Calculated properties

Formula & Space group & System & Functional & Result \\
\hline
Ga2Al2GeO8 & C2/m, monoclinic & +2% axial strain in the [001] direction & DFT-PBEsol & maximum distance from Ga to its first-shell neighbors 1.882 Å; average lateral strain -0.715 % \\
Nb5Ga13 & Cmmm, orthorhombic & -1% axial strain in the [001] direction & DFT-PBE & maximum distance from Ga to its first-shell neighbors 3.210 Å; average lateral strain 0.345 % \\
AuGa3 & Amm2, orthorhombic & - & DFT-PBEsol & maximum distance from Ga to its first-shell neighbors 3.060 Å \\
ScGaAlN3 & Imm2, orthorhombic & -1% equibiaxial strain in (001) & DFT-PBE & maximum distance from Ga to its first-shell neighbors 2.209 Å; ε⊥ (normal to the (001) plane) 0.453 % \\
InGa2AlSb4 & Pmm2 & at 4 GPa & DFT-r2SCAN & maximum distance from Ga to its first-shell neighbors 2.617 Å; change in cell volume -6.462 % \\
Ga2Al5As7 & C2, monoclinic & +3% equibiaxial strain in (100) & DFT-PBEsol & maximum distance from Ga to its first-shell neighbors 2.504 Å; ε⊥ (normal to the (100) plane) -2.680 % \\
Ga2BP3 & Imm2, orthorhombic & -1.5% equibiaxial strain in (001) & DFT-PBEsol & maximum distance from Ga to its first-shell neighbors 2.338 Å; ε⊥ (normal to the (001) plane) 1.102 % \\
Ga3AlN2As2 & Cmm2 & +0.5% biaxial strain in the (001) plane & DFT-PBEsol & maximum distance from Ga to its first-shell neighbors 2.073 Å; ε⊥ (normal to the (001) plane) -0.631 % \\
Ga & Cmce & at 4 GPa & DFT-PBE & maximum distance from Ga to its first-shell neighbors 2.756 Å; change in cell volume -6.691 % \\
ordered Ga2.5Al0.5N2P & Cm, monoclinic & -2% equibiaxial strain in (001) & DFT-PBE & maximum distance from Ga to its first-shell neighbors 2.323 Å; ε⊥ (normal to the (001) plane) 1.458 % \\
GaAl2As3 & Cmcm & at 2 GPa & DFT-PBE & maximum distance from Ga to its first-shell neighbors 2.477 Å; change in cell volume -3.119 % \\
Ga4PAsSb2 & P1 & +2.25% uniaxial strain along [100] & DFT-PBE & maximum distance from Ga to its first-shell neighbors 2.727 Å; average lateral strain -0.477 % \\
GaAlP2 & Cm & +1% biaxial strain in the (010) plane & DFT-PBE & maximum distance from Ga to its first-shell neighbors 2.413 Å; ε⊥ (normal to the (010) plane) -0.545 % \\
ordered Ga0.25Al0.75N & Cm, monoclinic & -0.5% equibiaxial strain in (001) & DFT-PBEsol & maximum distance from Ga to its first-shell neighbors 1.948 Å; ε⊥ (normal to the (001) plane) 0.356 % \\
Ga2Al2SnO8 & C2/m, monoclinic & -1% equibiaxial strain in (100) & DFT-r2SCAN & maximum distance from Ga to its first-shell neighbors 2.068 Å; ε⊥ (normal to the (100) plane) 1.127 % \\
InGaAlP3 & Cm, monoclinic & at 4 GPa & DFT-PBE & maximum distance from Ga to its first-shell neighbors 2.366 Å; change in cell volume -4.836 % \\
SbGaSe2Te & Cm & +2.4% uniaxial strain along [001] & PBE+D3(BJ) & maximum distance from Ga to its first-shell neighbors 2.829 Å; average lateral strain -0.900 % \\
ordered In0.25Ga0.75Se & Cm, monoclinic & -0.8% equibiaxial strain in (100) & r²SCAN+D3(BJ) & maximum distance from Ga to its first-shell neighbors 2.575 Å; ε⊥ (normal to the (100) plane) 0.541 % \\
ordered Ga0.5Al0.5N & Cm, monoclinic & -2% equibiaxial strain in (001) & DFT-PBE & maximum distance from Ga to its first-shell neighbors 1.965 Å; ε⊥ (normal to the (001) plane) 1.388 % \\
ScInGaN3 & Cm, monoclinic & +1.6% equibiaxial strain in (100) & DFT-PBEsol & maximum distance from Ga to its first-shell neighbors 2.040 Å; ε⊥ (normal to the (100) plane) -1.496 % \\
LiCo2GaO4 & C2/m, monoclinic & at 8 GPa & DFT-PBEsol & maximum distance from Ga to its first-shell neighbors 2.077 Å; change in cell volume -6.661 % \\
ordered TiGa0.5Al0.5 & Pmmm, orthorhombic & +2% equibiaxial strain in (001) & DFT-PBE & maximum distance from Ga to its first-shell neighbors 2.881 Å; ε⊥ (normal to the (001) plane) -1.391 % \\
La2Ni2GaAs & Imm2, orthorhombic & +0.5% equibiaxial strain in (001) & DFT-PBEsol & maximum distance from Ga to its first-shell neighbors 2.417 Å; ε⊥ (normal to the (001) plane) -0.590 % \\
Ga2AlN3 & Cm & +4.5% biaxial strain in the (100) plane & DFT-PBEsol & maximum distance from Ga to its first-shell neighbors 2.002 Å; ε⊥ (normal to the (100) plane) -3.220 % \\